{"formula": "Ti3Mn3IrRh2Sn3", "sg": "Imm2", "xc": "PET-OMat-S (machine-learned potential)", "bulk modulus K [GPa]": 185}
{"formula": "AlNO4", "sg": "I-4", "xc": "DFT (PBEsol)", "bulk modulus K [GPa]": 51}